Calculated properties

Q: What does r2SCAN give for tetragonal Ti₅Te₄ (I4/m)?
A: The density of states within about 0.4 eV of the Fermi level is 0.853 states/eV per atom.

Task: estimate the r2SCAN+SOC result for NbRh (P4/mmm).
Answer: density of states within about 0.4 eV of the Fermi level 0.846 states/eV per atom

Task: estimate the PBEsol result for a Vac_{Al}⁰ center (10-fold site) in hexagonal SrNi₂Al₉ (P6/mmm) (24-atom supercell).
Answer: density of states within about 0.4 eV of the Fermi level 0.295 states/eV per atom

Q: What does PBEsol give for a neutral Ti vacancy (8-fold site) in Ti3MnPd4 (P4/mmm) (32-atom cell)?
A: The density of states within about 0.4 eV of the Fermi level is 0.694 states/eV per atom.

Q: What does HSE06 give for triclinic Ga₇Al₇O₁₂F₂ (P1̄) (close dopant pair)?
A: The density of states within about 0.4 eV of the Fermi level is 0.083 states/eV per atom.

Task: estimate the optPBE-vdW result for a W_{Mn} center in orthorhombic MnAl₆ (sublattice concentration 1/4).
Answer: density of states within about 0.4 eV of the Fermi level 0.380 states/eV per atom

Q: What does r2SCAN give for a Sc_{Ti} center (site 2 of 2) in trigonal Hf₂Ti₂SSe₇ (P3m1) (25% Sc-doped) (remark: doubtful: the average over energy may be far from the value at the Fermi level itself, and can even change the other way)?
A: The density of states within about 0.4 eV of the Fermi level is 0.207 states/eV per atom.

Q: What does HSE06 give for rhombohedral Ba₂NiP (R3m)?
A: The density of states within about 0.4 eV of the Fermi level is 0.357 states/eV per atom.

Q: What does MS1 give for a Ga_{Al} center in tetragonal RhPt₂CuAl₈ (P422) (sublattice concentration 1/16)?
A: The density of states within about 0.4 eV of the Fermi level is 0.389 states/eV per atom.

Task: estimate the r2SCAN+rVV10 result for an Ag_{Al}⁰ center in orthorhombic Co₂NiAgAl₄ (Cmmm) (32-atom supercell).
Answer: density of states within about 0.4 eV of the Fermi level 0.433 states/eV per atom

Q: What does r2SCAN give for a Vac_{Ir}⁰ center (site 3 of 4) in monoclinic ZrTa₃Ir₄Si₄ (Pm) (24-atom supercell)?
A: The density of states within about 0.4 eV of the Fermi level is 0.403 states/eV per atom.

Task: estimate the HSE12s result for ScZrN2 (P4/mmm).
Answer: density of states within about 0.4 eV of the Fermi level 0.179 states/eV per atom

Task: estimate the PBEsol result for a Cᵢ⁰ center in cubic Cr₃As (Pm3̄n) (32-atom supercell).
Answer: density of states within about 0.4 eV of the Fermi level 0.917 states/eV per atom

Q: What does PBEsol give for an Ir_{Fe}⁰ center (site 2 of 3) in tetragonal VFe₆Ir (P4/mmm) (32-atom supercell) (remark: doubtful)?
A: The density of states within about 0.4 eV of the Fermi level is 0.882 states/eV per atom, the spin polarisation near the Fermi level is -14.61 %, the net spin moment of the cell is 50.16 μB and the largest spin moment on one atom is 2.553 μB.

Task: estimate the PBEsol result for a Mo_{Mn} center (next to 4 Co and 4 Mn) in cubic Mn₂CoSn (F4̄3m) (sublattice concentration 1/16) (remark: doubtful: the cells may be in different spin or electronic states, so their differences needn't come from the stated change).
Answer: density of states within about 0.4 eV of the Fermi level 0.861 states/eV per atom, spin polarisation near the Fermi level 39.27 %, net spin moment of the cell 23.06 μB and largest spin moment on one atom 3.060 μB

Q: What does r2SCAN give for a Si_{C} center in trigonal Zr₂NbCN₂ (P3̄m1) (11.1% Si-doped)?
A: The density of states within about 0.4 eV of the Fermi level is 0.316 states/eV per atom.